the gas-phase reaction CH3CH2SH + Si(OH)(OSiH3)3 → H2O + Si(OSiH3)3(SCH2CH3) (second reactant: a molecular model of a lone silanol; surface modeled: silica) was studied in ωB97M-V//ωB97X-D3(BJ), where its Eckart tunneling correction factor for the highest transition state at 100 °C equals 1.4, its Eckart tunneling correction factor for the highest transition state at 200 °C equals 1.2, its Eckart tunneling correction factor for the highest transition state at 300 °C equals 1.1 and its Eckart tunneling correction factor for the highest transition state at 400 °C equals 1.1.
the gas-phase insertion Pt(MeCp)(CH3)3 + SiH2 → Pt(SiH2CH3)(MeCp)(CH3)2 was studied in ωB97M-V//ωB97X-D3(BJ), where its Eckart tunneling correction factor for the highest transition state at 100 °C equals 1, its Eckart tunneling correction factor for the highest transition state at 200 °C equals 1, its Eckart tunneling correction factor for the highest transition state at 300 °C equals 1 and its Eckart tunneling correction factor for the highest transition state at 400 °C equals 1.
Within ωB97M-V//ωB97X-D3(BJ), the gas-phase reaction SiCl3(CH2CH2CH3) + SiF(OH)(OSiH3)2 → SiCl2(CH2CH2CH3)(OSiF(OSiH3)2) + HCl (second reactant: a molecular model of a silanol beside a fluoride; surface modeled: silica) is found to have an Eckart tunneling correction factor for the highest transition state at 100 °C of 1, an Eckart tunneling correction factor for the highest transition state at 200 °C of 1, an Eckart tunneling correction factor for the highest transition state at 300 °C of 1 and an Eckart tunneling correction factor for the highest transition state at 400 °C of 1.
the gas-phase silylation Nb(CH3)3Cl2 + Si2H6 → Nb(SiH3)(CH3)3Cl + SiH3Cl was studied in ωB97M-V//ωB97X-D3(BJ), where its Eckart tunneling correction factor for the highest transition state at 100 °C equals 1, its Eckart tunneling correction factor for the highest transition state at 200 °C equals 1, its Eckart tunneling correction factor for the highest transition state at 300 °C equals 1 and its Eckart tunneling correction factor for the highest transition state at 400 °C equals 1.
Within ωB97M-V//ωB97X-D3(BJ), the gas-phase ligand exchange AlH(CH3)2 + Si2H6 → AlH2(CH3) + CH3SiH2SiH3 is found to have an Eckart tunneling correction factor for the highest transition state at 100 °C of 1.1, an Eckart tunneling correction factor for the highest transition state at 200 °C of 1.1, an Eckart tunneling correction factor for the highest transition state at 300 °C of 1 and an Eckart tunneling correction factor for the highest transition state at 400 °C of 1.
the gas-phase reaction SiCl3(CH2CH2CH3) + cyclo[OSiH2OSiH2OSiH2] → SiCl2(CH2CH2CH3)(OSiH2OSiH2OSiH2Cl) (second reactant: a molecular model of a siloxane ring of three Si; surface modeled: silica) was studied in ωB97M-V//ωB97X-D3(BJ), where its Eckart tunneling correction factor for the highest transition state at 100 °C equals 1, its Eckart tunneling correction factor for the highest transition state at 200 °C equals 1, its Eckart tunneling correction factor for the highest transition state at 300 °C equals 1 and its Eckart tunneling correction factor for the highest transition state at 400 °C equals 1.
the gas-phase silylation RhCp(CO)2 + SiH4 → Rh(SiH3)(CO)2 + CpH was studied in ωB97M-V//ωB97X-D3(BJ), where its Eckart tunneling correction factor for the highest transition state at 100 °C equals 1.5, its Eckart tunneling correction factor for the highest transition state at 200 °C equals 1.3, its Eckart tunneling correction factor for the highest transition state at 300 °C equals 1.2 and its Eckart tunneling correction factor for the highest transition state at 400 °C equals 1.1.
the gas-phase reaction MoO2Br2 + Si(OOH)(OSiH3)3 → MoO2(OOSi(OSiH3)3)Br + HBr (second reactant: a molecular model of a hydroperoxide; surface modeled: silica) was studied in ωB97M-V//ωB97X-D3(BJ) (remark: another of the model's groups binds in the highest saddle, which may lie too low), where its Eckart tunneling correction factor for the highest transition state at 100 °C equals 1.4, its Eckart tunneling correction factor for the highest transition state at 200 °C equals 1.3, its Eckart tunneling correction factor for the highest transition state at 300 °C equals 1.2 and its Eckart tunneling correction factor for the highest transition state at 400 °C equals 1.1.
the gas-phase abstraction reaction of H atoms with SiHCl3 to give SiCl3 and H2 was studied in ωB97M-V//ωB97X-D3(BJ), where its Eckart tunneling correction factor for the highest transition state at 100 °C equals 2.1, its Eckart tunneling correction factor for the highest transition state at 200 °C equals 1.6, its Eckart tunneling correction factor for the highest transition state at 300 °C equals 1.4 and its Eckart tunneling correction factor for the highest transition state at 400 °C equals 1.3.
Within ωB97M-V//ωB97X-D3(BJ), the gas-phase protolysis Al(CH3CH(CH3)O)(CH3)2 + HCOOH → Al(CH3CH(CH3)O)(HCOO)(CH3) + CH4 is found to have an Eckart tunneling correction factor for the highest transition state at 100 °C of 1, an Eckart tunneling correction factor for the highest transition state at 200 °C of 1, an Eckart tunneling correction factor for the highest transition state at 300 °C of 1 and an Eckart tunneling correction factor for the highest transition state at 400 °C of 1.
Within ωB97M-V//ωB97X-D3(BJ), the gas-phase protolysis Pt(CH3)2(cod) + HI → Pt(CH3)(cod)I + CH4 (cod: 1,5-cyclooctadiene) is found to have an Eckart tunneling correction factor for the highest transition state at 100 °C of 2.2, an Eckart tunneling correction factor for the highest transition state at 200 °C of 1.6, an Eckart tunneling correction factor for the highest transition state at 300 °C of 1.4 and an Eckart tunneling correction factor for the highest transition state at 400 °C of 1.3.
Within ωB97M-V//ωB97X-D3(BJ), the gas-phase reaction MoCl5 + Si(OCH3)(OSiH3)3 → Mo(OSi(OSiH3)3)Cl4 + CH3Cl (second reactant: a molecular model of a methoxy group; surface modeled: silica) is found to have an Eckart tunneling correction factor for the highest transition state at 100 °C of 1.3, an Eckart tunneling correction factor for the highest transition state at 200 °C of 1.2, an Eckart tunneling correction factor for the highest transition state at 300 °C of 1.1 and an Eckart tunneling correction factor for the highest transition state at 400 °C of 1.1.
Within ωB97M-V//ωB97X-D3(BJ), the gas-phase abstraction reaction of H atoms with HfI4 to give HfI3 and HI is found to have an Eckart tunneling correction factor for the highest transition state at 100 °C of 1, an Eckart tunneling correction factor for the highest transition state at 200 °C of 1, an Eckart tunneling correction factor for the highest transition state at 300 °C of 1 and an Eckart tunneling correction factor for the highest transition state at 400 °C of 1.
the gas-phase reaction WF6 + Si(OH)(NH2)3 → W(OSi(NH2)3)F5 + HF (second reactant: a molecular model of a silanol on nitride; surface modeled: silicon nitride) was studied in ωB97M-V//ωB97X-D3(BJ), where its Eckart tunneling correction factor for the highest transition state at 100 °C equals 1.1, its Eckart tunneling correction factor for the highest transition state at 200 °C equals 1.1, its Eckart tunneling correction factor for the highest transition state at 300 °C equals 1 and its Eckart tunneling correction factor for the highest transition state at 400 °C equals 1.
Within ωB97M-V//ωB97X-D3(BJ), the gas-phase ligand exchange IrCp(CO)2 + Al(CH3)3 → Ir(CH3)(CO)2 + Al(CH3)2Cp is found to have an Eckart tunneling correction factor for the highest transition state at 100 °C of 1, an Eckart tunneling correction factor for the highest transition state at 200 °C of 1, an Eckart tunneling correction factor for the highest transition state at 300 °C of 1 and an Eckart tunneling correction factor for the highest transition state at 400 °C of 1.
the reaction of Rh(CH2CHCH2)3 with N2H4 to form Rh(CH2CHCH2)2(NH2NH) and CH3CHCH2 in the gas phase was studied in ωB97M-V//ωB97X-D3(BJ), where its Eckart tunneling correction factor for the highest transition state at 100 °C equals 2.8, its Eckart tunneling correction factor for the highest transition state at 200 °C equals 1.8, its Eckart tunneling correction factor for the highest transition state at 300 °C equals 1.5 and its Eckart tunneling correction factor for the highest transition state at 400 °C equals 1.4.
Within ωB97M-V//ωB97X-D3(BJ), the homogeneous gas reaction in which ZrCl4 and Si2H6 swap ligands to yield ZrHCl3 and SiH3SiH2Cl is found to have an Eckart tunneling correction factor for the highest transition state at 100 °C of 1, an Eckart tunneling correction factor for the highest transition state at 200 °C of 1, an Eckart tunneling correction factor for the highest transition state at 300 °C of 1 and an Eckart tunneling correction factor for the highest transition state at 400 °C of 1.
the reaction of MoF6 with N2H4 to form Mo(NH2NH)F5 and HF in the gas phase was studied in ωB97M-V//ωB97X-D3(BJ), where its Eckart tunneling correction factor for the highest transition state at 100 °C equals 1, its Eckart tunneling correction factor for the highest transition state at 200 °C equals 1, its Eckart tunneling correction factor for the highest transition state at 300 °C equals 1 and its Eckart tunneling correction factor for the highest transition state at 400 °C equals 1.
the gas-phase protolysis Si(CH3)4 + HCOOH → Si(CH3)3(OCHO) + CH4 was studied in ωB97M-V//ωB97X-D3(BJ), where its Eckart tunneling correction factor for the highest transition state at 100 °C equals 2.3, its Eckart tunneling correction factor for the highest transition state at 200 °C equals 1.6, its Eckart tunneling correction factor for the highest transition state at 300 °C equals 1.4 and its Eckart tunneling correction factor for the highest transition state at 400 °C equals 1.3.
Within ωB97M-V//ωB97X-D3(BJ), the gas-phase abstraction Al(C2H5)3 + OH → Al(CH3CH)(C2H5)2 + H2O is found to have an Eckart tunneling correction factor for the highest transition state at 100 °C of 1, an Eckart tunneling correction factor for the highest transition state at 200 °C of 1, an Eckart tunneling correction factor for the highest transition state at 300 °C of 1 and an Eckart tunneling correction factor for the highest transition state at 400 °C of 1.
Within ωB97M-V//ωB97X-D3(BJ), the reaction of NbCl5 with H2O2 to form Nb(OOH)Cl4 and HCl in the gas phase is found to have an Eckart tunneling correction factor for the highest transition state at 100 °C of 1.4, an Eckart tunneling correction factor for the highest transition state at 200 °C of 1.2, an Eckart tunneling correction factor for the highest transition state at 300 °C of 1.1 and an Eckart tunneling correction factor for the highest transition state at 400 °C of 1.1.
Within ωB97M-V//ωB97X-D3(BJ), the gas-phase ligand exchange NbBr5 + SiH2Cl2 → NbBr4Cl + SiH2BrCl is found to have an Eckart tunneling correction factor for the highest transition state at 100 °C of 1, an Eckart tunneling correction factor for the highest transition state at 200 °C of 1, an Eckart tunneling correction factor for the highest transition state at 300 °C of 1 and an Eckart tunneling correction factor for the highest transition state at 400 °C of 1.
the formation of IrH(Me-amd)Cl(CO)2 from Ir(Me-amd)(CO)2 and HCl by gas-phase oxidative addition (Me-amd: N,N'-dimethylacetamidinate) was studied in ωB97M-V//ωB97X-D3(BJ), where its Eckart tunneling correction factor for the highest transition state at 100 °C equals 1.2, its Eckart tunneling correction factor for the highest transition state at 200 °C equals 1.1, its Eckart tunneling correction factor for the highest transition state at 300 °C equals 1.1 and its Eckart tunneling correction factor for the highest transition state at 400 °C equals 1.1.
Ru(CO)4 + CH4 → RuH(CH3)(CO)4 (gas phase, oxidative addition) was studied in ωB97M-V//ωB97X-D3(BJ), where its Eckart tunneling correction factor for the highest transition state at 100 °C equals 2.2, its Eckart tunneling correction factor for the highest transition state at 200 °C equals 1.6, its Eckart tunneling correction factor for the highest transition state at 300 °C equals 1.4 and its Eckart tunneling correction factor for the highest transition state at 400 °C equals 1.3.